First-principles data

PET-OMat-S (machine-learned potential) gives the titanium molybdenum silicide TiMoSi (P-62m) a Hill shear modulus of 83.37 GPa, an E_Hill of 217.4 GPa, a single-crystal elastic constant C11 of 312.3 GPa, a single-crystal elastic constant C12 of 143.8 GPa, a single-crystal elastic constant C13 of 130.1 GPa and a single-crystal elastic constant C33 of 243.8 GPa.

PBE predicts that GeBiSbTe4 (P2) (under biaxial strain of -1.2% in the (001) plane) has a lattice parameter along the a axis of 7.320 Å, a b-axis lattice constant of 9.054 Å, a unit-cell parameter c of 7.475 Å, a mass density of 6.478 g cm⁻³, an average distance from each atom to its closest neighbor of 2.886 Å and a shortest Bi nearest-neighbour distance of 2.969 Å.

PBE predicts that Cu3Mg2CdSb4 (P-42m) (at 6 GPa) has an electronic DOS in a window of about ±0.2 eV centered on the Fermi energy of 0.341 states/eV per atom.

PBEsol gives BaGeO2S (P4/mmm) an atomic volume of 16 Å3/atom.

PBE gives Ti2VCN2 (P-3m1) (+1.6% [0001] uniaxial strain) (remark: doubtful) an average transverse strain of -0.381 %.

PBEsol gives the platinum antimonide Pt3Sb (I4/mmm) (+2.25% [100]/[001] shear strain) an E(ε) − E(0) of 1.470 meV/atom and a tangential stress of 1.224 GPa.

r2SCAN gives 2H-LiNbS2 (P63/mmc) (-3.6% [11-20] uniaxial strain, lateral dimensions fixed) a computed Eg of 0.9 eV.

PBEsol predicts that D019 Fe3Sn (P63/mmc) (spins alternating (0001) planes) (remark: doubtful: it includes the strain energy of another functional's geometry) has a total energy with respect to the ferromagnetically initialised solution of 158.5 meV per Fe atom.